Computed values

a-Ga-Zn-O (cation ratio Ga:Zn = 1:2), Zn atom (bonded to 5 O; 3.98 Å from the defect) at an O vacancy holding one H (charge -1; as H on metal; the missing O was bonded to 1 Ga and 3 Zn; nearest metals Zn at 1.8 Å, Zn at 1.9 Å, Zn at 1.9 Å, Ga at 2.3 Å and Zn at 3.2 Å) by LAK on r2SCAN geometries (remark: such values missed their lab check; a learned potential made the glass; metals trap two of the electrons, and in HSE06 such forms are almost never as stable as charge +1) → ⁶⁷Zn quadrupole coupling constant (C_Q) 19.5 MHz
amorphous Ga-Zn oxide (Ga:Zn = 1:5), Zn atom (bonded to 5 O; 2.27 Å from the defect) at interstitial H (charge -1; as a hydroxyl; nearest metals Zn at 2.3 Å, Zn at 2.3 Å, Zn at 2.4 Å, Zn at 2.4 Å and Zn at 2.5 Å) by HSE06 on r2SCAN geometries (remark: such values missed their lab check; a learned potential made the glass; it may ionize in a larger cell; metals trap two of the electrons, and in HSE06 such forms are almost never as stable as charge +1; includes a lasting rearrangement of the glass) → ⁶⁷Zn quadrupole coupling constant (C_Q) 16.8 MHz
a-In-Zn-O (cation ratio In:Zn = 1:3), Zn atom (bonded to 4 O; 3.55 Å from the defect) at an O vacancy holding one H (charge +1; as H on metal; the missing O was bonded to 2 In and 2 Zn; nearest metals Zn at 1.9 Å, Zn at 2.2 Å, In at 2.4 Å, In at 2.4 Å and Zn at 3.1 Å) by HSE06 on r2SCAN geometries (remark: such values missed their lab check; a learned potential made the glass) → ⁶⁷Zn quadrupole coupling constant (C_Q) 12.4 MHz
a-Ga-Zn-O (cation ratio Ga:Zn = 1:1), Zn atom (bonded to 4 O; 3.36 Å from the defect) at interstitial H (charge +1; as a hydroxyl; nearest metals Ga at 2.4 Å, Zn at 2.6 Å, Ga at 3.2 Å, Zn at 3.4 Å and Zn at 3.6 Å) by r2SCAN meta-GGA (remark: such values missed their lab check; a learned potential made the glass; includes a lasting rearrangement of the glass) → ⁶⁷Zn quadrupole coupling constant (C_Q) 20.3 MHz, EFG tensor asymmetry 0.55
amorphous In-Ga-Zn oxide (In:Ga:Zn = 1:3:6), Zn atom (neighbours O at 1.83, 1.89 and 1.99 Å; nearest metal Zn at 2.82 Å; 2.47 Å from the defect) at an O vacancy (charge +2; the missing O was bonded to 1 Ga and 3 Zn; nearest metals Zn at 2.0 Å, Zn at 2.5 Å, Zn at 2.8 Å, Zn at 2.8 Å and Ga at 3.0 Å) by r2SCAN meta-GGA (remark: such values missed their lab check; a learned potential made the glass; includes a lasting rearrangement of the glass) → ⁶⁷Zn quadrupole coupling constant (C_Q) 48.8 MHz, EFG tensor asymmetry 0.69
a-Ga-Zn-O (cation ratio Ga:Zn = 2:1), Zn atom (bonded to 4 O; 3.82 Å from the defect) at an O vacancy with one H 2.3 Å away (charge -1; as H on metal; the missing O was bonded to 2 Ga and 1 Zn; the metals nearest to the vacant site are Zn at 1.2 Å, Ga at 1.7 Å, Ga at 2.5 Å, Ga at 3.0 Å and Ga at 3.1 Å) by r2SCAN meta-GGA (remark: such values missed their lab check; a learned potential made the glass; metals trap two of the electrons) → ⁶⁷Zn quadrupole coupling constant (C_Q) 17.3 MHz, EFG tensor asymmetry 0.81
a-In-Zn-O (cation ratio In:Zn = 1:2), Zn atom (bonded to 5 O at 1.93 to 2.24 Å), pristine structure from quench run 7 by r2SCAN meta-GGA (remark: such values missed their lab check; a learned potential made the glass) → ⁶⁷Zn quadrupole coupling constant (C_Q) -28.6 MHz, EFG tensor asymmetry 0.74
a-In-Zn-O (cation ratio In:Zn = 1:5), Zn atom (neighbours O at 1.94, 1.96, 1.99 and 2.07 Å; nearest metal Zn at 2.76 Å; 2.83 Å from the defect) at interstitial H (charge +1; as a hydroxyl; nearest metals In at 2.5 Å, Zn at 2.5 Å, Zn at 2.6 Å, Zn at 2.8 Å and Zn at 2.8 Å) by r2SCAN meta-GGA (remark: such values missed their lab check; a learned potential made the glass; includes a lasting rearrangement of the glass) → ⁶⁷Zn quadrupole coupling constant (C_Q) 17.0 MHz, EFG tensor asymmetry 0.37